Calculated properties

Calculations on Hf₂LaKO₆ (space group Fm3̄m, cubic) (lattice fixed to that of KLaTi₂O₆) with mBJ yield a calculated band gap of 3.35 eV.

With DFT-PBEsol, we obtain for NbTi₃Hf₂N₆ (space group C2/m, monoclinic) (biaxially strained by +1% in the (001) plane) a calculated band gap of 0.00 eV.

Calculations on NiTi₃Si₄ (space group Pm, monoclinic) (biaxially strained by +2% in the (001) plane) with PW91 yield a calculated band gap of 0.00 eV.

With DFT-r2SCAN, we obtain for SnZnPAs (space group Pmm2, orthorhombic) a calculated band gap of 0.41 eV.

Calculations on ZnCdMg₂O₄ (space group P4/mmm, tetragonal) with LAK yield a calculated band gap of 1.14 eV.

With DFT-PBEsol, we obtain for InLiB₂C₂ (space group Imm2, orthorhombic) (lattice fixed to that of LiAgB₂C₂) a calculated band gap of 0.00 eV.

Calculations on YGaAl2O6 (space group R32) (R3 order with 75% unlike pairs) with HSE06@PBE yield a calculated band gap of 5.46 eV.

Calculations on ZnTlY₃P₄ (space group P4̄3m, cubic) (under 2 GPa pressure) with HSE06@PBE yield a calculated band gap of 1.28 eV.